{"formula": "Cs3ZnF6", "sg": "#12", "xc": "r²SCAN", "magnetic moment on the zinc atom [μ_B]": 0.26}
{"formula": "Ti3MnIr4", "sg": "#123", "xc": "r²SCAN", "magnetic moment on the manganese atom [μ_B]": 3.97, "magnetic moment on the iridium atom [μ_B]": 0.42}
{"formula": "Y7IrSe5", "sg": "Cmc21", "xc": "r2SCAN+rVV10", "magnetic moment on the iridium atom [μ_B]": 0.03}
{"formula": "Hf6MnCo5", "sg": "Cmmm", "xc": "r²SCAN", "magnetic moment on the manganese atom [μ_B]": 0.26}